Simulation summary

| formula | space group | system | functional | remark | result |
|---|---|---|---|---|---|
| indium gallium aluminum oxide (In2GaAlO6) | P-6m2 | neutral interstitial Li atom, 30 atoms per supercell | DFT (LDA) | - | theoretical widest gap near the Fermi level 1.396 eV; theoretical gap between filled and empty levels 0.000 eV |
| CoZn | P$\bar{6}$m2 | - | DFT (LDA) | - | magnetic moment 0.67 μB per atom |
| C$_{3}$NNb$_{2}$Ta$_{2}$ | P3m1 | - | DFT-PBEsol | - | density of states within about 0.4 eV of the Fermi level 0.407 states/eV per atom; highest zone-centre vibration of the computed cell 745.8 cm⁻¹ |
| NbO$_{5}$Ta | Pmm2 | neutral Nb on the Ta site (5-fold site), 28-atom cell, chemical potentials of the pure elements | DFT (LDA) | doubtful: it includes the strain energy of another functional's geometry | formation energy 0.47 eV |
| ordered Sn$_{0.75}$Ge$_{0.25}$Se$_{2}$ | P$\bar{3}$m1 | freestanding sheet, layer count 1 | optB86b-vdW | - | electron affinity 5.60 eV |
| AlB2-type CaGa$_{2}$(11$\bar{2}$0) | - | d$_{slab}$ = 10.8 Å | DFT-r2SCAN | - | density of states within about 0.2 eV of the Fermi level 0.735 states/eV per atom |
| fcc Co(111) | - | d$_{slab}$ = 18.0 Å | DFT (LDA) | - | density of states within about 0.2 eV of the Fermi level 1.122 states/eV per atom; spin polarisation near the Fermi level -68.37 %; largest spin moment on one atom 1.684 μB |
| FeScTa(110) | Fmmm | d$_{slab}$ = 6.8 Å | MACE-MPA-0 (machine-learned potential) | - | surface energy 1.87 J/m² |
| Cu$_{4}$Ti$_{3}$W | I4mm | - | vdW-DF-cx | - | density of states within about 0.4 eV of the Fermi level 0.651 states/eV per atom; energy of mixing from TiCu and WCu in the P4/nmm structure -8.457 meV/atom |
| Al$_{2}$NiRu(110) | P4/mmm | d$_{slab}$ = 6.3 Å | DFT-PBE | - | density of states within about 0.2 eV of the Fermi level 0.505 states/eV per atom |
| HfSi$_{4}$TiZr$_{2}$ | Pm | - | DFT-r2SCAN | - | formation energy -0.89 eV per atom |
| nickeline (AsNi) | - | neutral Ni on the As site, Ni-rich limit, 32-atom supercell | DFT-r2SCAN | doubtful: it includes the strain energy of another functional's geometry | formation energy 0.85 eV |
| AlNb$_{6}$Sb | Pm$\bar{3}$ | substitutional Pb impurity at the Al site, 12.5% Pb doping | DFT-PBE | doubtful | density of states within about 0.4 eV of the Fermi level 0.981 states/eV per atom |
| Cl$_{4}$NRe | I4 | neutral interstitial O atom, 24-atom simulation cell | DFT-HSE06 | - | theoretical widest gap near the Fermi level 1.550 eV; theoretical gap between filled and empty levels 1.550 eV |
| CN$_{3}$Zr$_{4}$ | Pm$\bar{3}$m | - | DFT-r2SCAN | doubtful: it includes the strain energy of another functional's geometry | energy of mixing from ZrN and ZrC in the Fm-3m structure -33.02 meV/atom |
| V2TaMoC4 | C2/m | - | DFT-PBEsol | - | formation energy -0.41 eV per atom |